| Compound | Case | Functional | Remark | Result |
|---|---|---|---|---|
| OH-terminated monoclinic HfO2(-111) (2.3 terminal and 2.3 bridging OH nm⁻²) | reaction C3H9OSi* + H* → C3H10OSi at a full inhibitor layer of (dimethylamino)trimethylsilane (bound by SiMe3(NMe2) + H* → SiC3H9* + C2H7N; 3.1 per nm²), A = 1.31 nm² per cell | transition-state theory on r2SCAN+rVV10 | this method missed its lab check on layers' densities and losses; a lower path may exist; the loss may only thin the layer | log10 of the net turnover frequency in s⁻¹ at 150 °C, neglecting competing reactions -2.9; log10 of the net turnover frequency in s⁻¹ at 250 °C, neglecting competing reactions 1.3; log10 of the net turnover frequency in s⁻¹ at 350 °C, neglecting competing reactions 4.1; log10 of the net turnover frequency in s⁻¹ at 450 °C, neglecting competing reactions 6.1 |
| bare TiN(100) surface | reaction [C5H7O2]* + Ru(cymene)(chd) → [C5H7O2]Ru(cymene)* + chd (Ru(cymene)(chd) = (1,3-cyclohexadiene)(p-cymene)ruthenium) at a full inhibitor layer of acetylacetone (enol) (bound by Hacac → C5H7O2* + ½ H2; 3.4 per nm²), at a gas pressure of 10 Pa, in a 1.78 nm² simulation cell | transition-state theory on rev-vdW-DF2//r2SCAN+rVV10 | not checked against measurements; from a constrained structure, not a true saddle; its electronic state is in doubt; the final products' energy is unknown; with estimated vibrations | log10 of the net turnover frequency in s⁻¹ at 150 °C, neglecting competing reactions -62.0; log10 of the net turnover frequency in s⁻¹ at 250 °C, neglecting competing reactions -50.7; log10 of the net turnover frequency in s⁻¹ at 350 °C, neglecting competing reactions -42.9 |
| bare W(110) surface | reaction MoCl5 → MoCl4* + Cl* at a full inhibitor layer of acetone (bound by acetone → C3H5O* + ½ H2; 4.7 per nm²), less one molecule per cell,, at a gas pressure of 10 Pa, in a 1.48 nm² simulation cell | transition-state theory on rev-vdW-DF2//r2SCAN+rVV10 | not checked against measurements; the inhibitors move aside, over an unknown barrier; the product can fall back, so it assumes a further step that takes 1 s; with estimated vibrations | log10 of the net turnover frequency in s⁻¹ at 250 °C, neglecting competing reactions -3.2; log10 of the net turnover frequency in s⁻¹ at 400 °C, neglecting competing reactions -2.3; log10 of the net turnover frequency in s⁻¹ at 550 °C, neglecting competing reactions -1.8 |
| bare Cu(111) | reaction [C2H3O2]* + CoCp(CO)2 → [C2H3O2]Co(C5H5)(CO)* + CO (CoCp(CO)2 = dicarbonyl(cyclopentadienyl)cobalt) at a full inhibitor layer of acetic acid (bound by AcOH → C2H3O2* + ½ H2; 6.7 per nm²), less one molecule per cell,, 1.48 nm² cell, gas at 10 Pa | transition-state theory on r2SCAN+rVV10 | not checked against measurements; its electronic state is in doubt; with estimated vibrations | log10 of the net turnover frequency in s⁻¹ at 150 °C, neglecting competing reactions -14.0; log10 of the net turnover frequency in s⁻¹ at 250 °C, neglecting competing reactions -11.5; log10 of the net turnover frequency in s⁻¹ at 350 °C, neglecting competing reactions -9.7 |
| amorphous SiO2 with 4.1 OH per nm² | reaction O-[C3H9Si]* + Si(OH)(OtBu)3 → O-Si(OtBu)3* + [C3H9Si]OH (Si(OH)(OtBu)3 = tris(tert-butoxy)(hydroxy)silane) at a full inhibitor layer of (dimethylamino)trimethylsilane (bound by SiMe3(NMe2) + H* → SiC3H9* + C2H7N; 2.8 per nm²), 1.45 nm² cell, gas at 10 Pa | transition-state theory on optB88-vdW//r2SCAN+rVV10 | not checked against measurements; from a constrained structure, not a true saddle; one patch of a glass that a learned potential made; the final products' energy is unknown; the slab has a lower form; with estimated vibrations | log10 of the net turnover frequency in s⁻¹ at 150 °C, neglecting competing reactions -33.1; log10 of the net turnover frequency in s⁻¹ at 250 °C, neglecting competing reactions -27.4; log10 of the net turnover frequency in s⁻¹ at 350 °C, neglecting competing reactions -23.5 |
| bare Ru(0001) surface | reaction Hf(NMe2)4 → Hf(NMe2)3* + NMe2* (Hf(NMe2)4 = tetrakis(dimethylamido)hafnium) at a full inhibitor layer of diethyl disulfide (bound by Et2S2 → 2 C2H5S*; 2.5 per nm²), less one molecule per cell,, at a gas pressure of 10 Pa, in a 1.57 nm² simulation cell | transition-state theory on rev-vdW-DF2//r2SCAN+rVV10 | not checked against measurements; the product can fall back, so it assumes a further step that takes 1 s; with estimated vibrations | log10 of the net turnover frequency in s⁻¹ at 150 °C, neglecting competing reactions -10.1; log10 of the net turnover frequency in s⁻¹ at 250 °C, neglecting competing reactions -12.0; log10 of the net turnover frequency in s⁻¹ at 350 °C, neglecting competing reactions -13.2 |